* ordered Mg0.5Zn0.5O (#26), Pb replacing Zn (PbZn), ordered alloy: r2SCAN Bader charge of the Pb atom in charge state +2 1.96 e, Bader charge of the Pb atom in charge state +1 1.56 e, Bader charge of the Pb atom in charge state 0 1.26 e
* (111)-oriented β-PbF2 surface, top Pb atom (originally bonded to 7 F) carrying 2 py (py = pyridine), 1.35 nm² slab cell: r²SCAN+rVV10 (remark: a state may be metastable; crowded by its periodic images) q_Bader(Pb) 1.57 e, total ligand charge from Bader analysis 0.09 e, outward atomic displacement of Pb 0.06 angstrom, shortest bond distance from the Pb atom to the surface 2.50 angstrom, number of bonds still linking the Pb atom to the surface 4